[HSEsol] Y2SeH4 (R-3m), on the lattice of Y2SH4: theoretical band gap = 1.78 eV
[HSE06] chalcopyrite copper gallium ditelluride, +3% uniaxial strain along [110], other dimensions held: theoretical band gap = 1.19 eV; vs experiment: unstrained CuGaTe2 (chalcopyrite, I-42d): band gap = 1.23 eV
[HSE06] Sr3Ca3SnS8 (R-3m), +3% uniaxial strain along [11-20]: theoretical band gap = 2.03 eV
[optB88-vdW] Sn5Ge2Si3 (R3m): theoretical band gap = 0.00 eV
[optB86b-vdW] AcRbS2 (P6_3/mmc): theoretical band gap = 2.77 eV
[LDA] In3NiSe6V2 (P-62m): theoretical band gap = 0.00 eV
[r2SCAN] Ag2CuMo2 (I4mm), +2.4% uniaxial strain along [001]: theoretical band gap = 0.00 eV
[evGW0@r2SCAN] chalcopyrite zinc germanium diarsenide: theoretical band gap = 1.16 eV; vs experiment: band gap = 1.15 eV
[BEEF-vdW] HN2Sr2 (C2/c): theoretical band gap = 0.00 eV
[r2SCAN] Au2Cu2SbSn (I4mm): theoretical band gap = 0.00 eV
[HSEsol] B5N2PAs2 (R3m) (remark: doubtful): theoretical band gap = 0.38 eV
[HSE06] BrCd2ClCs2F4 (I4mm), on the lattice of Rb2Cd2F4BrCl: theoretical band gap = 4.55 eV